Computed values

According to r2SCAN meta-GGA, SiAs2Se4 (Pccm) has a width of the transparency window above the lowest plasmon of 0.00 eV, a width of the energy window where the principal components of Re ε differ in sign of 1.56 eV, a chroma C* of 7, a perceptual lightness L* of 81, a red–green coordinate a* of -2 and a CIELAB b* of 7.
According to r2SCAN meta-GGA, the strontium hafnium nitride SrHf<sub>2</sub>N<sub>3</sub> (P-3m1, #164) has a width of the transparency window above the lowest plasmon of 0.00 eV, a width of the energy window where the principal components of Re ε differ in sign of 0.00 eV, a chroma C* of 38, a perceptual lightness L* of 36, a red–green coordinate a* of 34 and a CIELAB b* of -16.
At the r2SCAN meta-GGA level, Li3N2 (Immm) shows a width of the transparency window above the lowest plasmon of 0.24 eV, a width of the energy window where the principal components of Re ε differ in sign of 1.13 eV, a chroma C* of 2, a perceptual lightness L* of 64, a red–green coordinate a* of 1 and a CIELAB b* of 1.
According to r2SCAN meta-GGA, the potassium tungsten oxide K<sub>12</sub>WO<sub>6</sub> (Im-3m, #229) has a width of the transparency window above the lowest plasmon of 0.00 eV, a width of the energy window where the principal components of Re ε differ in sign of 0.00 eV, a chroma C* of 26, a perceptual lightness L* of 39, a red–green coordinate a* of 6 and a CIELAB b* of 25.
According to r²SCAN+rVV10, the tantalum nitride Ta<sub>4</sub>N<sub>5</sub> (I4/m, #87) has a width of the transparency window above the lowest plasmon of 0.00 eV, a width of the energy window where the principal components of Re ε differ in sign of 0.77 eV, a chroma C* of 8, a perceptual lightness L* of 85, a red–green coordinate a* of -3 and a CIELAB b* of 8.
According to r2SCAN meta-GGA, WN<sub>2</sub>H<sub>2</sub> (P-3m1, #164) has a width of the transparency window above the lowest plasmon of 0.00 eV, a width of the energy window where the principal components of Re ε differ in sign of 0.49 eV, a chroma C* of 7, a perceptual lightness L* of 75, a red–green coordinate a* of 3 and a CIELAB b* of 6.
According to r2SCAN meta-GGA, La4O3N (Pm-3m) has a width of the transparency window above the lowest plasmon of 0.00 eV, a width of the energy window where the principal components of Re ε differ in sign of 0.00 eV, a chroma C* of 56, a perceptual lightness L* of 73, a red–green coordinate a* of 13 and a CIELAB b* of 55.
According to r²SCAN+rVV10, trigonal ZnB4N4 (P-3m1) has a width of the transparency window above the lowest plasmon of 0.51 eV, a width of the energy window where the principal components of Re ε differ in sign of 1.26 eV, a chroma C* of 15, a perceptual lightness L* of 47, a red–green coordinate a* of -8 and a CIELAB b* of -12.
According to r2SCAN meta-GGA, La<sub>4</sub>AsS<sub>3</sub> (I4/mmm, #139) has a width of the transparency window above the lowest plasmon of 0.00 eV, a width of the energy window where the principal components of Re ε differ in sign of 0.00 eV, a chroma C* of 14, a perceptual lightness L* of 46, a red–green coordinate a* of -10 and a CIELAB b* of -10.
At the r2SCAN meta-GGA level, NbTiMg<sub>7</sub>O<sub>6</sub>N<sub>3</sub> (P3m1, #156) shows a width of the transparency window above the lowest plasmon of 0.00 eV, a width of the energy window where the principal components of Re ε differ in sign of 0.87 eV, a chroma C* of 26, a perceptual lightness L* of 51, a red–green coordinate a* of -9 and a CIELAB b* of 24.
At the r2SCAN meta-GGA level, the strontium lutetium sulfide Sr<sub>2</sub>LuS<sub>3</sub> (P-3m1, #164) shows a width of the transparency window above the lowest plasmon of 2.01 eV, a width of the energy window where the principal components of Re ε differ in sign of 0.39 eV, a chroma C* of 32, a perceptual lightness L* of 27, a red–green coordinate a* of 30 and a CIELAB b* of -10.
At the r2SCAN meta-GGA level, Ge<sub>4</sub>O<sub>7</sub>F (Imm2, #44) shows a width of the transparency window above the lowest plasmon of 3.93 eV, a width of the energy window where the principal components of Re ε differ in sign of 0.00 eV, a chroma C* of 14, a perceptual lightness L* of 19, a red–green coordinate a* of 8 and a CIELAB b* of -12.
At the r2SCAN meta-GGA level, Ti<sub>2</sub>O<sub>2</sub>N (C2/m, #12) shows a width of the transparency window above the lowest plasmon of 0.00 eV, a width of the energy window where the principal components of Re ε differ in sign of 0.16 eV, a chroma C* of 11, a perceptual lightness L* of 52, a red–green coordinate a* of 1 and a CIELAB b* of 11.
At the r2SCAN meta-GGA level, the strontium yttrium telluride SrY<sub>3</sub>Te<sub>4</sub> (Pm-3m, #221) shows a width of the transparency window above the lowest plasmon of 0.00 eV, a width of the energy window where the principal components of Re ε differ in sign of 0.00 eV, a chroma C* of 42, a perceptual lightness L* of 36, a red–green coordinate a* of 38 and a CIELAB b* of -18.
According to r2SCAN meta-GGA, the magnesium hafnium nitride Mg<sub>5</sub>Hf<sub>9</sub>N<sub>14</sub> (C2/m, #12) has a width of the transparency window above the lowest plasmon of 0.00 eV, a width of the energy window where the principal components of Re ε differ in sign of 0.00 eV, a chroma C* of 31, a perceptual lightness L* of 33, a red–green coordinate a* of 25 and a CIELAB b* of -17.
At the r2SCAN meta-GGA level, the neodymium bismuth oxide Nd<sub>14</sub>Bi<sub>6</sub>O<sub>15</sub> (Immm, #71) shows a width of the transparency window above the lowest plasmon of 0.91 eV, a width of the energy window where the principal components of Re ε differ in sign of 1.82 eV, a chroma C* of 39, a perceptual lightness L* of 52, a red–green coordinate a* of 39 and a CIELAB b* of 2.